## AlAg2BS4 [I-4]
DFT (r2SCAN) results
highest phonon frequency: 635 cm-1
highest longitudinal phonon frequency at gamma: 635 cm-1
mean phonon frequency: 269 cm-1
Debye temperature of the mean phonon frequency: 515 K
widest phonon gap: 105 cm-1
zero point energy: 50.0 meV/atom

## InNiTb [P-62m]
DFT (r2SCAN) results
highest phonon frequency: 214 cm-1
mean phonon frequency: 116 cm-1
Debye temperature of the mean phonon frequency: 222 K
widest phonon gap: 26 cm-1
zero point energy: 21.5 meV/atom
isochoric specific heat at 298 K: 0.219 J/(g K)

## GaMnBa2Se5 [Cmc2_1]
r²SCAN+rVV10 results
remark: has imaginary modes; may be too low, without LO-TO splitting
highest phonon frequency: 284 cm-1

## TiPN3 [Amm2]
DFT (r2SCAN) results
highest phonon frequency: 1192 cm-1
highest longitudinal phonon frequency at gamma: 1174 cm-1
mean phonon frequency: 524 cm-1
Debye temperature of the mean phonon frequency: 1006 K
widest phonon gap: 0 cm-1
zero point energy: 97.5 meV/atom